Task: estimate the Boltzmann equation in the hybrid HSE06 result for Li₂CdGeTe₄ in I4̄2m.
Answer: relative coherence contribution to the lattice thermal conductivity at 300 K (BTE, HSE06) 1.43 %, max/min LTC anisotropy at 300 K (DFT-HSE06 + BTE) 1.71, lowest directional lattice thermal conductivity at 300 K from the Boltzmann transport equation with HSE06 2.51 W/m·K, average fractional linewidth Γ/ω at T = 300 K from the HSE06 phonon BTE 1.62 % and average lattice thermal conductivity at 300 K (HSE06) 3.7 W/m·K

Task: estimate the Boltzmann equation in the hybrid HSE06 result for weberite strontium pyroantimonate.
Answer: relative coherence contribution to the lattice thermal conductivity at 300 K (BTE, HSE06) 13.50 %, maximum-to-minimum directional phonon thermal conductivity ratio at 300 K from HSE06 1.17, κL along the lowest-κL direction (HSE06, 300 K) 3.50 W/m·K, mean relative phonon linewidth at 300 K (HSE06) 2.3 % and average lattice thermal conductivity at 300 K from the Boltzmann transport equation (HSE06) 3.81 W/m·K

Task: estimate the Boltzmann equation in the hybrid HSE06 result for the magnesium tantalum nitride Mg₂TaN₃ in Cmc2₁.
Answer: relative coherence contribution to the lattice thermal conductivity at 300 K (BTE, HSE06) 0.48 %, max/min LTC anisotropy at 300 K (DFT-HSE06 + BTE) 1.19, κL along the lowest-κL direction (HSE06, 300 K) 30.3 W/m·K, average fractional linewidth Γ/ω at T = 300 K from the HSE06 phonon BTE 0.64 % and average lattice thermal conductivity at 300 K from the Boltzmann transport equation (HSE06) 32.51 W/m·K

Task: estimate the Boltzmann equation in the hybrid HSE06 result for karrooite (MgTi2O5) in Cmcm.
Answer: relative coherence contribution to the lattice thermal conductivity at 300 K (BTE, HSE06) 7.63 %, maximum-to-minimum directional phonon thermal conductivity ratio at 300 K from HSE06 1.2, κL along the lowest-κL direction (HSE06, 300 K) 9.15 W/m·K, mean relative phonon linewidth at 300 K (HSE06) 2.9 % and average lattice thermal conductivity at 300 K from the Boltzmann transport equation (HSE06) 9.93 W/m·K

Q: What does Boltzmann equation in the hybrid HSE06 give for the barium scandium oxide Ba₂Sc₂O₅ in Pbam?
A: The relative coherence contribution to the lattice thermal conductivity at 300 K (BTE, HSE06) is 12.64 %, the max/min LTC anisotropy at 300 K (DFT-HSE06 + BTE) is 1.24, the lowest directional lattice thermal conductivity at 300 K from the Boltzmann transport equation with HSE06 is 3.44 W/m·K, the mean relative phonon linewidth at 300 K (HSE06) is 2.8 % and the average lattice thermal conductivity at 300 K from the Boltzmann transport equation (HSE06) is 3.75 W/m·K.

Q: What does Boltzmann equation in the hybrid HSE06 give for SrGeTeO₆ in P312?
A: The relative coherence contribution to the lattice thermal conductivity at 300 K (BTE, HSE06) is 1.98 %, the max/min LTC anisotropy at 300 K (DFT-HSE06 + BTE) is 2.28, the lowest directional lattice thermal conductivity at 300 K from the Boltzmann transport equation with HSE06 is 5.47 W/m·K, the mean relative phonon linewidth at 300 K (HSE06) is 1.0 % and the average lattice thermal conductivity at 300 K (HSE06) is 10.12 W/m·K.

Task: estimate the Boltzmann equation in the hybrid HSE06+D3 result for Ge₂Te₃ in P3̄1m (remark: relaxed again to a c axis 9% shorter than its try's).
Answer: relative coherence contribution to the lattice thermal conductivity at 300 K (BTE, HSE06) 7.00 % and average fractional linewidth Γ/ω at T = 300 K from the HSE06 phonon BTE 2.30 %

Task: estimate the Boltzmann equation in the hybrid HSE06 result for Ag₂MgGeO₄ in I4̄.
Answer: relative coherence contribution to the lattice thermal conductivity at 300 K (BTE, HSE06) 29.46 %, max/min LTC anisotropy at 300 K (DFT-HSE06 + BTE) 1.17, lowest directional lattice thermal conductivity at 300 K from the Boltzmann transport equation with HSE06 0.94 W/m·K, average fractional linewidth Γ/ω at T = 300 K from the HSE06 phonon BTE 6.84 % and average lattice thermal conductivity at 300 K (HSE06) 1 W/m·K

Task: estimate the Boltzmann equation in the hybrid HSE06 result for the magnesium beryllium selenide MgBeSe₂ in I4̄2d.
Answer: relative coherence contribution to the lattice thermal conductivity at 300 K (BTE, HSE06) 1.00 %, max/min LTC anisotropy at 300 K (DFT-HSE06 + BTE) 1.16, lowest directional lattice thermal conductivity at 300 K from the Boltzmann transport equation with HSE06 17.30 W/m·K, average fractional linewidth Γ/ω at T = 300 K from the HSE06 phonon BTE 0.60 % and average lattice thermal conductivity at 300 K (HSE06) 19.1 W/m·K

Task: estimate the Boltzmann equation in the hybrid HSE06 result for the copper indium aluminum sulfide Cu₂InAlS₄ in I4̄.
Answer: relative coherence contribution to the lattice thermal conductivity at 300 K (BTE, HSE06) 2.13 %, maximum-to-minimum directional phonon thermal conductivity ratio at 300 K from HSE06 1.01, κL along the lowest-κL direction (HSE06, 300 K) 5.98 W/m·K, mean relative phonon linewidth at 300 K (HSE06) 3.6 % and average lattice thermal conductivity at 300 K from the Boltzmann transport equation (HSE06) 6.00 W/m·K

Q: What does Boltzmann equation in the hybrid HSE06 give for Ca₂PF in Pmmn?
A: The relative coherence contribution to the lattice thermal conductivity at 300 K (BTE, HSE06) is 5.04 %, the max/min LTC anisotropy at 300 K (DFT-HSE06 + BTE) is 1.44, the lowest directional lattice thermal conductivity at 300 K from the Boltzmann transport equation with HSE06 is 4.88 W/m·K, the average fractional linewidth Γ/ω at T = 300 K from the HSE06 phonon BTE is 1.79 %, the average lattice thermal conductivity at 300 K from the Boltzmann transport equation (HSE06) is 5.84 W/m·K and the average lattice thermal conductivity at 300 K for a grain size of 20 nm (HSE06) is 3.22 W/m·K.

Task: estimate the Boltzmann equation in the hybrid HSE06 result for the lanthanum yttrium vanadium oxide LaYV₂O₈ in I4̄m2.
Answer: relative coherence contribution to the lattice thermal conductivity at 300 K (BTE, HSE06) 6.72 %, max/min LTC anisotropy at 300 K (DFT-HSE06 + BTE) 1.41, lowest directional lattice thermal conductivity at 300 K from the Boltzmann transport equation with HSE06 4.82 W/m·K, average fractional linewidth Γ/ω at T = 300 K from the HSE06 phonon BTE 2.45 % and average lattice thermal conductivity at 300 K (HSE06) 5.5 W/m·K

Q: What does Boltzmann equation in the hybrid HSE06 give for Rb2InGe4As7 in Cm?
A: The relative coherence contribution to the lattice thermal conductivity at 300 K (BTE, HSE06) is 5.79 % and the mean relative phonon linewidth at 300 K (HSE06) is 1.7 %.

Q: What does Boltzmann equation in the hybrid HSE06 give for AgAlSiTe₄ in I4̄?
A: The relative coherence contribution to the lattice thermal conductivity at 300 K (BTE, HSE06) is 2.19 %, the max/min LTC anisotropy at 300 K (DFT-HSE06 + BTE) is 1.08, the lowest directional lattice thermal conductivity at 300 K from the Boltzmann transport equation with HSE06 is 2.24 W/m·K, the mean relative phonon linewidth at 300 K (HSE06) is 1.6 % and the average lattice thermal conductivity at 300 K from the Boltzmann transport equation (HSE06) is 2.30 W/m·K.

Q: What does Boltzmann equation in the hybrid HSE06 give for Mg2Te3O8 in C2/c?
A: The relative coherence contribution to the lattice thermal conductivity at 300 K (BTE, HSE06) is 15.54 %, the max/min LTC anisotropy at 300 K (DFT-HSE06 + BTE) is 1.46, the lowest directional lattice thermal conductivity at 300 K from the Boltzmann transport equation with HSE06 is 2.32 W/m·K, the average fractional linewidth Γ/ω at T = 300 K from the HSE06 phonon BTE is 2.69 %, the average lattice thermal conductivity at 300 K from the Boltzmann transport equation (HSE06) is 2.75 W/m·K and the average lattice thermal conductivity at 300 K for a grain size of 20 nm (HSE06) is 1.54 W/m·K.

Q: What does Boltzmann equation in the hybrid HSE06 give for Al₄GeO₇ in Pmn2₁?
A: The relative coherence contribution to the lattice thermal conductivity at 300 K (BTE, HSE06) is 5.24 %, the max/min LTC anisotropy at 300 K (DFT-HSE06 + BTE) is 1.45, the κL along the lowest-κL direction (HSE06, 300 K) is 6.32 W/m·K, the average fractional linewidth Γ/ω at T = 300 K from the HSE06 phonon BTE is 1.11 % and the average lattice thermal conductivity at 300 K from the Boltzmann transport equation (HSE06) is 7.88 W/m·K.

Q: What does Boltzmann equation in the hybrid HSE06 give for the lanthanum titanium oxide La₂TiO₅ in Pnma?
A: The relative coherence contribution to the lattice thermal conductivity at 300 K (BTE, HSE06) is 18.29 % and the average fractional linewidth Γ/ω at T = 300 K from the HSE06 phonon BTE is 4.04 %.

Task: estimate the Boltzmann equation in the hybrid HSE06 result for ScAlO₃ (scandium orthoaluminate) in R3̄.
Answer: relative coherence contribution to the lattice thermal conductivity at 300 K (BTE, HSE06) 3.88 %, max/min LTC anisotropy at 300 K (DFT-HSE06 + BTE) 1.02, κL along the lowest-κL direction (HSE06, 300 K) 15.3 W/m·K, average fractional linewidth Γ/ω at T = 300 K from the HSE06 phonon BTE 1.35 % and average lattice thermal conductivity at 300 K from the Boltzmann transport equation (HSE06) 15.37 W/m·K

Q: What does Boltzmann equation in the hybrid HSE06 give for the copper zinc indium sulfide Cu₂ZnIn₂S₅ in Cm?
A: The relative coherence contribution to the lattice thermal conductivity at 300 K (BTE, HSE06) is 2.02 %, the max/min LTC anisotropy at 300 K (DFT-HSE06 + BTE) is 1.10, the lowest directional lattice thermal conductivity at 300 K from the Boltzmann transport equation with HSE06 is 7.49 W/m·K, the average fractional linewidth Γ/ω at T = 300 K from the HSE06 phonon BTE is 2.76 % and the average lattice thermal conductivity at 300 K (HSE06) is 7.86 W/m·K.

Task: estimate the Boltzmann equation in the hybrid HSE06 result for CdGeAsP in I212121.
Answer: relative coherence contribution to the lattice thermal conductivity at 300 K (BTE, HSE06) 1.00 %, max/min LTC anisotropy at 300 K (DFT-HSE06 + BTE) 1.10, lowest directional lattice thermal conductivity at 300 K from the Boltzmann transport equation with HSE06 8.88 W/m·K, average fractional linewidth Γ/ω at T = 300 K from the HSE06 phonon BTE 1.00 % and average lattice thermal conductivity at 300 K (HSE06) 9.37 W/m·K

Q: What does Boltzmann equation in the hybrid HSE06 give for the lead copper fluoride PbCuF₆ in P1̄?
A: The relative coherence contribution to the lattice thermal conductivity at 300 K (BTE, HSE06) is 11.00 % and the mean relative phonon linewidth at 300 K (HSE06) is 5.1 %.

Task: estimate the Boltzmann equation in the hybrid HSE06 result for Cu₂Al₂TeS₃ in C2.
Answer: relative coherence contribution to the lattice thermal conductivity at 300 K (BTE, HSE06) 2.73 %, max/min LTC anisotropy at 300 K (DFT-HSE06 + BTE) 1.29, lowest directional lattice thermal conductivity at 300 K from the Boltzmann transport equation with HSE06 3.86 W/m·K, average fractional linewidth Γ/ω at T = 300 K from the HSE06 phonon BTE 3.64 % and average lattice thermal conductivity at 300 K (HSE06) 4.51 W/m·K

Task: estimate the Boltzmann equation in the hybrid HSE06 result for chalcopyrite magnesium germanium diarsenide.
Answer: relative coherence contribution to the lattice thermal conductivity at 300 K (BTE, HSE06) 1.01 %, max/min LTC anisotropy at 300 K (DFT-HSE06 + BTE) 1.14, lowest directional lattice thermal conductivity at 300 K from the Boltzmann transport equation with HSE06 15.05 W/m·K, average fractional linewidth Γ/ω at T = 300 K from the HSE06 phonon BTE 0.61 % and average lattice thermal conductivity at 300 K (HSE06) 15.74 W/m·K

Q: What does Boltzmann equation in the hybrid HSE06 give for MgSn(BO₃)₂ in R3̄?
A: The relative coherence contribution to the lattice thermal conductivity at 300 K (BTE, HSE06) is 1.81 %, the max/min LTC anisotropy at 300 K (DFT-HSE06 + BTE) is 1.48, the lowest directional lattice thermal conductivity at 300 K from the Boltzmann transport equation with HSE06 is 10.73 W/m·K, the mean relative phonon linewidth at 300 K (HSE06) is 0.9 % and the average lattice thermal conductivity at 300 K from the Boltzmann transport equation (HSE06) is 14.20 W/m·K.

Q: What does Boltzmann equation in the hybrid HSE06 give for Ca₄GeO₆ in R3̄c?
A: The relative coherence contribution to the lattice thermal conductivity at 300 K (BTE, HSE06) is 14.11 %, the max/min LTC anisotropy at 300 K (DFT-HSE06 + BTE) is 1.50, the κL along the lowest-κL direction (HSE06, 300 K) is 4.16 W/m·K, the average fractional linewidth Γ/ω at T = 300 K from the HSE06 phonon BTE is 2.16 % and the average lattice thermal conductivity at 300 K from the Boltzmann transport equation (HSE06) is 4.86 W/m·K.

Q: What does Boltzmann equation in the hybrid HSE06 give for the lithium cadmium tin sulfide Li₂CdSnS₄ in Pmn2₁?
A: The relative coherence contribution to the lattice thermal conductivity at 300 K (BTE, HSE06) is 1.87 %, the max/min LTC anisotropy at 300 K (DFT-HSE06 + BTE) is 2.31, the lowest directional lattice thermal conductivity at 300 K from the Boltzmann transport equation with HSE06 is 3.53 W/m·K, the average fractional linewidth Γ/ω at T = 300 K from the HSE06 phonon BTE is 1.37 % and the average lattice thermal conductivity at 300 K (HSE06) is 6 W/m·K.

Task: estimate the Boltzmann equation in the hybrid HSE06 result for the calcium manganese titanium oxide Ca₂MnTiO₆ in P2₁/c.
Answer: relative coherence contribution to the lattice thermal conductivity at 300 K (BTE, HSE06) 15.53 % and average fractional linewidth Γ/ω at T = 300 K from the HSE06 phonon BTE 2.26 %

Q: What does Boltzmann equation in the hybrid HSE06 give for CuAl3Sb2Te2 in P-4m2?
A: The relative coherence contribution to the lattice thermal conductivity at 300 K (BTE, HSE06) is 0.34 %, the max/min LTC anisotropy at 300 K (DFT-HSE06 + BTE) is 1.68, the lowest directional lattice thermal conductivity at 300 K from the Boltzmann transport equation with HSE06 is 9.66 W/m·K, the average fractional linewidth Γ/ω at T = 300 K from the HSE06 phonon BTE is 0.63 %, the average lattice thermal conductivity at 300 K from the Boltzmann transport equation (HSE06) is 14.02 W/m·K and the average lattice thermal conductivity at 300 K for a grain size of 20 nm (HSE06) is 3.01 W/m·K.

Q: What does Boltzmann equation in the hybrid HSE06 give for stannite CZGS?
A: The relative coherence contribution to the lattice thermal conductivity at 300 K (BTE, HSE06) is 2.01 %, the max/min LTC anisotropy at 300 K (DFT-HSE06 + BTE) is 1.13, the lowest directional lattice thermal conductivity at 300 K from the Boltzmann transport equation with HSE06 is 7.38 W/m·K, the average fractional linewidth Γ/ω at T = 300 K from the HSE06 phonon BTE is 2.94 % and the average lattice thermal conductivity at 300 K (HSE06) is 8.02 W/m·K.